cubic CuGa(CN)4 (P-43m) was studied in HSE06, where its computed energy gap equals 5.62 eV.